First-principles data

formula & system & theory & remark & charge state of lowest formation energy for E$_F$ at the WS$_2$ monolayer VBM [e] & q$_{stable}$ (E$_F$ = E$_{CBM}$ of monolayer WS$_2$) [e] \\
\hline
O interstitial near the amorphous HfO$_2$/monolayer WS$_2$ interface & 0.1 Å into the monolayer WS2 from interface 1, bonded to 1 S at charge 0, bonded to 1 H + 1 Hf at charge -2 & HISS & one site in one model; shallow levels aren't counted; the defect moves or rebonds away from this site & 0.00 & -2 \\